Calculated properties

YTaO4 (P-4m2) | PBE | hole mass (harmonic mean over directions) 1.413 m_e
YAlO3 (yttrium orthoaluminate) (R32, No. 155) | r2SCAN (remark: doubtful) | hole mass (harmonic mean over directions) 1.742 m_e
Mg2PI (R3m) | r2SCAN (remark: doubtful) | hole mass (harmonic mean over directions) 0.513 m_e
YAl2InN4 (Pmm2, No. 25) | PBE | hole mass (harmonic mean over directions) 0.335 m_e
demicheleite-(Cl) (bismuth sulfochloride) | r2SCAN | hole mass (harmonic mean over directions) 0.774 m_e
matlockite-type BaFI, -2.25% strain applied along the [110] axis | PBE+D3(BJ) (remark: doubtful: it relaxed to a cell whose proportions differ from the given one's by over 8%) | hole mass (harmonic mean over directions) 0.906 m_e | energy relative to the unstrained cell 2.320 meV/atom | uniaxial stress, positive in tension -1.140 GPa
Sr2SnS4 (Ama2, No. 40), -2% strain applied along the [100] axis | r2SCAN (remark: doubtful) | hole mass (harmonic mean over directions) 1.605 m_e
GeSi4C5 (Imm2) | GFN1-xTB (tight binding) (remark: doubtful) | hole mass (harmonic mean over directions) 0.703 m_e
SnSi3O8 (Pmmm, No. 47) | BLYP | hole mass (harmonic mean over directions) 1.428 m_e
TiSiC2 (P3m1, No. 156) | PBE (remark: doubtful) | hole mass (harmonic mean over directions) 1.921 m_e
CuGaAsCl (I212121, No. 24) | PBE (remark: doubtful: the gap is so narrow that the bands may be inverted) | hole mass (harmonic mean over directions) 0.956 m_e
ZrCoAs (F-43m, No. 216) | WC | hole mass (harmonic mean over directions) 1.193 m_e | shear modulus (Hill average) 88.51 GPa | Young's modulus (Hill average) 225.6 GPa | elastic constant C11 296.8 GPa | elastic constant C12 101.8 GPa
MgCdTe2 (P3m1), -0.75% biaxial strain in the (0001) plane | PBEsol | hole mass (harmonic mean over directions) 0.284 m_e | energy relative to the unstrained cell 0.884 meV/atom | mean in-plane stress, positive in tension -0.507 GPa
Mg2Cd3Sn3O8 (C2, No. 5) | r2SCAN | hole mass (harmonic mean over directions) 0.937 m_e
TaVO5 (P21/m, No. 11), shear strain of +1.2% between the [100] and [010] directions | optB88-vdW (remark: doubtful: the cell may not be fully relaxed) | hole mass (harmonic mean over directions) 2.645 m_e
SiZr2TiO8 (Pmm2, No. 25) | LDA (remark: doubtful) | hole mass (harmonic mean over directions) 1.879 m_e
Ga5AlN6 (Cm), -1.5% biaxial strain in the (001) plane | PBE | hole mass (harmonic mean over directions) 0.460 m_e | energy relative to the unstrained cell 5.875 meV/atom | mean in-plane stress, positive in tension -5.386 GPa
Cd5S3Se2 (Cm), +1.5% biaxial strain in the (001) plane | r2SCAN | hole mass (harmonic mean over directions) 0.302 m_e
CaCdZn2O4 (Amm2, No. 38), biaxially strained by +1.5% in the (010) plane | PBEsol+SOC | hole mass (harmonic mean over directions) 0.572 m_e
Hf3ZrS4Se4 (P3m1, No. 156), biaxially strained by +1.6% in the (0001) plane | PBE+D3(BJ) | hole mass (harmonic mean over directions) 0.605 m_e | energy relative to the unstrained cell 5.245 meV/atom | mean in-plane stress, positive in tension 2.304 GPa
GeSi2O6 (C2), +2% biaxial strain in the (001) plane | PBEsol (remark: doubtful) | hole mass (harmonic mean over directions) 3.183 m_e
Ga4TeSe3 (P3m1, No. 156), biaxially strained by -0.5% in the (0001) plane | PBE+D3 | hole mass (harmonic mean over directions) 0.185 m_e | energy relative to the unstrained cell 0.591 meV/atom | mean in-plane stress, positive in tension -0.582 GPa
Ga3AlAs4 (Pmm2, No. 25), biaxially strained by +2% in the (100) plane | PBEsol | hole mass (harmonic mean over directions) 0.077 m_e | energy relative to the unstrained cell 8.037 meV/atom | mean in-plane stress, positive in tension 2.863 GPa
KLaZr2O6 (I-42m, No. 121), biaxially strained by +0.8% in the (001) plane | revTPSS | hole mass (harmonic mean over directions) 1.325 m_e